Computed values

Crystal	System	Theory	Remark	Binding energy Eb of the chlorine 2p3/2 level with respect to the vacuum level of the surface without adsorbates (calibrated to one measured line) [eV]
bare monoclinic-phase HfO2 (-111) substrate	Cl atom (bonded to 2 Hf of the surface) of reacted GeCl4 (split into Cl3Ge (on Hf and O) and Cl (on Hf)), adsorbate coverage of 0.76 per nm²	PBEsol ΔSCF on r2SCAN+rVV10 geometries	its lab check passed, but had no case like this; other products may be lower	203.57